Computed values

Formula	Case	Functional	Remark	Estimated residual outward kinetic energy of Al after escape, for a recoil energy of 19.55 eV [eV]
bare non-crystalline Al2O3	recoil ejection of Al from the surface, momentum imparted along the outward normal to Al lying 1.23 Å below the uppermost atom and held to the surface by 4 Al-O bonds, 1.11 nm² surface cell at 0 K	r²SCAN molecular dynamics	not checked against measurements; it probably comes clear as an ion, and the cost of making it neutral is counted; a learned potential made the glass	0.63